DFT results

When monoclinic Cd4OSe2S (Pc) is calculated with B1WC (remark: doubtful: it includes the strain energy of another functional's geometry), the excess enthalpy over a mechanical mixture of Pmn21 Cd4OS3 and Pmn21 Cd4OSe3 is -0.396 meV atom⁻¹. We ran WC on triclinic Cd8O2Se5S (P1) (remark: doubtful: it includes the strain energy of another functional's geometry) and found that its excess enthalpy over a mechanical mixture of Pmn21 Cd4OS3 and Pmn21 Cd4OSe3 is 0.447 meV atom⁻¹. When monoclinic Cd8O2SeS5 (Pm) is calculated with WC (remark: doubtful: it includes the strain energy of another functional's geometry), the excess enthalpy over a mechanical mixture of Pmn21 Cd4OS3 and Pmn21 Cd4OSe3 is -0.111 meV atom⁻¹.